DFT results

formula  space group  theory  result
L12 Au3Cu  -  MS0  density of states within about 0.4 eV of the Fermi level 0.262 states/eV per atom
Hg3Se2Te  P3m1  Stillinger-Weber (force field)  elastic constant C44 15.30 GPa; Poisson's ratio (Hill average) 0.344; longitudinal speed of sound in a polycrystal 2.909 km/s; transverse speed of sound in a polycrystal 1.419 km/s; elastic Debye temperature 152.8 K